First-principles data

a free-standing (111) slab of polar orthorhombic (Pca21) HfO2 with 5 cation layers (polar axis c, bare) was studied in r²SCAN on r²SCAN+rVV10 geometries (remark: not checked against measurements; includes the effect of the field from its faces' net charge), where its slab energy in excess of the bulk crystal divided by the total area of both surfaces equals 1.502 J/m² and its relative energy with the bulk monoclinic (P21/c) phase set to zero equals 482.7 meV per cation.

a free-standing (110) slab of tetragonal (P42/nmc) Hf0.5Zr0.5O2 with 3 cation layers (indexed on a 3.6 × 3.6 × 5.2 Å cell, Hf and Zr in alternate planes, bare) was studied in LDA on r²SCAN+rVV10 geometries (remark: not checked against measurements; the film left that phase as it relaxed, and what it became depends on the search), where its slab energy in excess of the bulk crystal divided by the total area of both surfaces equals 1.653 J/m², its relative energy with the bulk monoclinic (P21/c) phase set to zero equals 986.6 meV per cation and its magnitude of the vacuum potential step across the slab equals 0.01 eV.

a free-standing (011) slab of polar orthorhombic (Pca21) ZrO2 with 8 cation layers (polar axis c, with 1 × (3 O replaced by 2 N) on each face per 38 Å² cell) was studied in r²SCAN+rVV10 (remark: not checked against measurements; includes the effect of the field from its faces' net charge; it may have no barrier to the lower form; only metastable), where its area-normalized excess energy ΔE/2A (average of both faces, relative to the crystal and free NH3 and H2O at 0 K) equals 3.777 J/m², its formation energy relative to bulk monoclinic P21/c and gas-phase NH3 and H2O at 0 K equals 1149.7 meV per cation and its E_rel with respect to the lowest minimum located for this film equals 11 meV per cation.